1. tetragonal ZrTiPb2O6 in P4/mcc: r²SCAN computed smallest valence-to-conduction band gap at the same k-point 2.433 eV
2. 15R-ZnS in R3m: PBE computed smallest valence-to-conduction band gap at the same k-point 2.217 eV [observed: ZnS (β, F-43m): band gap 3.6 eV (0 K)]
3. trigonal Hf3S4Se2 in P-3m1, (0001) plane strained biaxially by +2%: HSE06 computed smallest valence-to-conduction band gap at the same k-point 1.861 eV
4. tetragonal Sn5PbO6 in P4mm, (001) plane strained biaxially by +3%: PBE0@PBE computed smallest valence-to-conduction band gap at the same k-point 2.814 eV
5. rhombohedral ScInB2S6 in R-3: r²SCAN computed smallest valence-to-conduction band gap at the same k-point 1.999 eV
6. cristobalite-type BPO4: GW (G₀W₀@PBE) computed smallest valence-to-conduction band gap at the same k-point 10.56 eV
7. alpha-PbCsCl3: GW (G₀W₀@PBE) computed smallest valence-to-conduction band gap at the same k-point 3.102 eV
8. Sc3InN4 in Pm-3m: r2SCAN0 computed smallest valence-to-conduction band gap at the same k-point 2.784 eV
9. rhombohedral AlGa4P2As3 in R3m, +1% (0001) biaxial strain, out-of-plane dimension fixed: LDA computed smallest valence-to-conduction band gap at the same k-point 0.780 eV
10. tetragonal TiZrBa2O6 in P4mm: PBE computed smallest valence-to-conduction band gap at the same k-point 2.411 eV
11. tetragonal Ti2SnSrO6 in P4/mmm: HSE06 computed smallest valence-to-conduction band gap at the same k-point 2.685 eV
12. trigonal Zn2CdMg3O6 in P3m1, under 5 GPa pressure: HSE06@PBE computed smallest valence-to-conduction band gap at the same k-point 3.404 eV